At the r²SCAN level, SrCaSi2F12 (R-3) shows a net magnetization of 0.0 μB per atom.

According to r²SCAN+rVV10, GaSn3As5 (P3m1) has a ΔH_f of -0.1 eV per atom.

According to r²SCAN, tetragonal Pt2VGa (I4/mmm) has an incompressibility of 208 GPa.

At the r²SCAN level, a (120) slab of orthorhombic Zn2Ti3O8 (Cmce) (remark: perhaps lowered by a distortion) shows a surface energy of 0.8 J m⁻².